Calculations on tetragonal NbV5Zn2 in P-4m2, #115 with r²SCAN yield a theoretical density of 6.92 g/cc, an energy above the convex hull of competing phases of 83 meV atom⁻¹, a cohesive energy (E_coh) of 4.10 eV per atom and a total DOS at the Fermi energy of 0.89 per eV per atom.